Simulation summary

According to DFT (PBEsol), Be-substituted rocksalt MgO (2 Be_Mg per 16-f.u. cell) (lowest-energy config. found, stress σ = 0) (remark: not checked against measurements) has a formation energy from 0.875 MgO (rock salt) + 0.125 BeO (wurtzite) of 175.1 meV per formula unit.